First-principles data

Within GGA-PBEsol, nickel on the zinc site in AlZn2Te4 (space group #111) (1 of 8 replaced) is found to have a density of states within about 0.4 eV of the Fermi energy of 0.499 states/eV per atom.
Within r²SCAN, W5MoNb4Ta2 (space group #8) is found to have a density of states within about 0.4 eV of the Fermi energy of 0.724 states/eV per atom and an enthalpy of mixing ΔH_mix from the P2/m end members TaNb2Mo3 and TaNb2W3 of -0.343 meV atom⁻¹.
Within HSE, lead on the silver site in AgBa2O3 (space group #71) (doped with 11.1% lead) is found to have a density of states within about 0.4 eV of the Fermi energy of 0.062 states/eV per atom.
Within HSE, Pd15NbHf2Si3 (space group #65) is found to have a density of states within about 0.4 eV of the Fermi energy of 0.349 states/eV per atom.
Within HSE, copper on the gallium site in GaY2Si2 (space group #127) (1 of 6 replaced) is found to have a density of states within about 0.4 eV of the Fermi energy of 0.282 states/eV per atom.
Within r2SCAN+SOC, a neutral vacancy on the palladium sublattice (14-fold site) in Pd6Y2B (space group #123) (36-atom simulation cell) is found to have a density of states within about 0.4 eV of the Fermi energy of 0.273 states/eV per atom.
Li substituting for Ag in Nb6PtAg (space group Pm-3) (1 in 4) was studied in LDA, where its density of states within about 0.4 eV of the Fermi energy equals 1.041 states/eV per atom.
Within r²SCAN, platinum on the palladium site (site 2 of 3) in In2Cu3Pd3 (space group #47) (1 of 12 replaced) is found to have a density of states within about 0.4 eV of the Fermi energy of 0.306 states/eV per atom.